Computed values

Al$_2$SeSCl$_2$ in Pm, -2.4% axial strain in the [010] direction by HSE06+D3 → theoretical minimum direct band gap 4.759 eV, median of the energy distribution of optical transitions 8.906 eV, total energy per atom referenced to zero strain 3.579 meV atom⁻¹, tension-positive uniaxial stress -1.917 GPa
ordered Ga$_{2.5}$Al$_{0.5}$N$_2$P in R3 by r2SCANh → theoretical minimum direct band gap 1.457 eV
CdLaPS in R$\bar{3}$m, shear strain of +1.8% between the [0001] and [1$\bar{1}$00] directions by DFT-PBEsol → theoretical minimum direct band gap 0.765 eV
ordered Zn$_{0.4}$Cd$_{0.6}$Se$_{0.2}$Te$_{0.8}$ in Cm by GW (G0W0 from r2SCAN) → theoretical minimum direct band gap 1.813 eV